According to ωB97M-V//ωB97X-D3(BJ), the gas-phase dissociation Ge2H4⁻ → GeH2⁻ + GeH2 (parent molecule: digermene) (remark: not checked against measurements) has a ΔE_diss(0 K) of 2.12 eV.
According to ωB97M-V//ωB97X-D3(BJ), the breakup of free RuI2(CO)4⁻ (a cluster of weakly interacting fragments) into the RuI(CO)4⁻ anion and neutral I (remark: not checked against measurements) has a ΔE_diss(0 K) of 1.19 eV.